Calculated properties

When the Al(110) surface carrying 6.7 adsorbed sulfur atoms per nm², with no termination before adsorption (0.90 nm² surface cell) is calculated with r2SCAN+rVV10 (remark: a rebuilt layer, which a real surface needn't reach; from a provisional projection), the mean S-Al ICOHP for added sulfur bonded to 3 Al is -4.64 eV and the mean sulfur–aluminum bond order (ICOBI) for added sulfur bound to 3 Al is 0.67.